Computed values

PBE gives a SnHfO4(110) slab in C2/m, #12 (thickness t = 11.3 Å) an IP of 7.21 eV.
r2SCAN predicts that a CoFeMn(100) slab in I4mm, #107 (thickness t = 4.2 Å) has a magnetic moment per atom of 2.83 Bohr magnetons per atom.
PBE gives an ordered TiGe0.5Si1.5(110) slab in C2221, #20 (thickness t = 17.9 Å) (remark: doubtful: it includes the strain energy of another functional's geometry) an E_surf of 1.63 J m-2.
PW91 predicts that an Al2RuCo(110) slab in P4/mmm, #123 (thickness t = 4.1 Å) (remark: doubtful: it includes the strain energy of another functional's geometry) has an E_surf of 2.39 J m-2.
PBE predicts that BiGaO3 in R3c, #161 has a volume of 12.7 Å^3/atom.
PBEsol gives Ti2ZrHf2N5 in I4/mmm, #139 an enthalpy of formation of -1.92 eV atom⁻¹.
LDA predicts that a gold(100) slab in I4/mmm, #139 (thickness t = 15.2 Å) has a vacuum work function of 5.31 eV. In experiments on Au (fcc, Fm-3m), the work function is 5.22 eV (single crystal, (100) face).
r2SCAN gives FeKTe2 in C2/c, #15 (with +3% equibiaxial strain applied parallel to (010)) a largest local spin magnetic moment μ_spin of 3.341 μ_B.